At the vdW-DF-cx level, AlCl3 in Pm-3m shows a ΔE (vs. R-3c phase) of 258.7 meV/atom. At the rSCAN level, LiNbO3 (lithium metaniobate) in C2/m (remark: doubtful: it includes the strain energy of another functional's geometry) shows a ΔE (vs. R-3c phase) of 27.33 meV/atom. At the GFN1-xTB (tight binding) level, CaIrO3-type Ga2O3 in Cmcm shows a ΔE (vs. R-3c phase) of 236.2 meV/atom. At the LAK level, NaBiO3 in C2/m (remark: doubtful: it includes the strain energy of another functional's geometry) shows a ΔE (vs. R-3c phase) of -8.93 meV/atom. At the LAK level, In2O3 (diindium trioxide) in Pnma (remark: doubtful: it includes the strain energy of another functional's geometry) shows a ΔE (vs. R-3c phase) of 225.6 meV/atom. According to DFT (PBEsol), NbCuO3 in R-3 has a ΔE (vs. R-3c phase) of 24.34 meV/atom. According to r2SCAN meta-GGA, AgLaO3 in R-3c (initially R3c) has a ΔE (vs. R-3c phase) of 0.00 meV/atom. At the r2SCAN meta-GGA level, A-type scandium sesquioxide (remark: doubtful: it includes the strain energy of another functional's geometry) shows a ΔE (vs. R-3c phase) of 91.35 meV/atom. At the TPSS level, Al2O3 in R3m (remark: doubtful: it includes the strain energy of another functional's geometry) shows a ΔE (vs. R-3c phase) of 110.2 meV/atom. At the DFT-LDA level, LaGaO3 (lanthanum gallium oxide) in I4/mcm (remark: doubtful: it includes the strain energy of another functional's geometry) shows a ΔE (vs. R-3c phase) of 3.29 meV/atom.